Simulation summary

Task: estimate the DFT-r2SCAN result for a Si vacancy with added 4 H near the interface of SiO2 on the polar faces of 4H-SiC (4H-SiC(0001) Si-face/SiO$_{2}$, interface no. 1, 3.2 Å on the semiconductor side) (remark: one site in one model; shallow levels aren't counted).
Answer: stable charge state across the 4H-SiC band gap 0.00 e